Calculated properties

crystal, space group, method, ferromagnetic stabilization energy relative to the lowest competing magnetic order [meV per magnetic atom]
wurtzite CoO, -, r2SCAN+U, -55.7
UNpWB6, Pbam, r2SCAN meta-GGA, -19
Cs3CuO3, P63/m, r2SCAN+rVV10, -1
Mg2Cr3MoO8, R-3m, r2SCAN meta-GGA, -117